Calculated properties

formula	case	functional	remark	result
near-interface H interstitial in HfO₂/Si(001)	0.1 Å into the amorphous HfO2 from interface 2, the lower (001) face of Si against HfO2, bonded to 2 Si at charge +1, bonded to 1 Si at charge -1, Fermi level at the VBM of Si, against H2 molecules	HSE	one site in one model; its rebonding leaves an atom further out short of a bond; not checked against measurements	formation energy, charge state 0 0.96 eV
bixbyite yttrium oxide	pair made of a Ge dopant on an Y site and a Ge dopant on an Y site, charge -1, spin 1/2, on the Y site with 6 O at a mean 2.28 Å and the Y site with 6 O at a mean 2.28 Å, about C1 symmetry, nucleus: O with 3 Y at 2.15 to 2.24 Å, 2.86 Å from the atom with the most spin	HSE	this charge is never the stable one	¹⁷O A_iso -55.8 MHz; ¹⁷O anisotropic HFCC A_aniso (A∥ = A_iso + 2A_aniso) -13.6 MHz; ¹⁷O quadrupolar coupling constant CQ -1.87 MHz; asymmetry of the EFG tensor 0.62; Voronoi atomic spin population ρ 0.102 electrons; spin-up minus spin-down s occupation in the atom's PAW sphere 0.007 electrons
a shorted capacitor of wurtzite Al0.67Sc0.33N (0001) between Ti-ended TiN(111) electrodes	8 cation planes thick, ordered alloy with zigzag chains of the rarer cation, rock-salt TiN strained to fit the film, abrupt single-domain model, with Al in place of all the outermost cations at its top interface, polarized toward the top interface	PBEsol on r2SCAN+rVV10 geometries	the same calculation in HSE06 missed its lab check; the electrode is strained by up to 5.6%	n-type Schottky barrier with polarisation pointing away from the interface 0.42 eV; electron barrier height for polarization directed toward the interface 1.39 eV; p-type SBH (polarization away from the interface) 2.42 eV; Φp (P pointing toward the interface) 1.45 eV
I loss from SiH₂I₂* to give SiH₂I* and I* on the Si-terminated (112) facet of tetragonal-phase WSi₂ already covered by 5.6 I adatoms per nm²	simulation cell of 1.24 nm² in the surface plane	harmonic transition-state theory on r2SCAN+rVV10//rev-vdW-DF2	the same calculation in rev-vdW-DF2 missed its lab check on clean surfaces' barriers; the layer has a lower arrangement that the search missed; the surface itself rearranges; the layer rearranges into a higher form than its reference, and a lower one may exist; may include a further rebuilding of the surface	log10 of the unblocked reaction probability per gas-surface encounter at 300 °C (no blocking by the layer) -15.2